{"formula": "Sr2OTe", "sg": "P4/nmm", "case": "Bi substituting for Te, 1 in 8", "xc": "optB86b-vdW", "remark": "doubtful: differences from other cells or methods may come from unequal k-meshes, smearings or other settings", "largest spin moment on one atom [μB]": 0.412}
{"formula": "BiCl6CoTl(11-20)", "sg": "#149", "case": "13.4 Å slab", "xc": "HSE06", "largest spin moment on one atom [μB]": 2.724}
{"formula": "BrEu2P(10-10)", "sg": "#166", "case": "4.9 Å slab", "xc": "HSEsol", "largest spin moment on one atom [μB]": 6.943}
{"formula": "F2FeO2Sb", "sg": "#15", "xc": "r2SCAN", "largest spin moment on one atom [μB]": 4.075}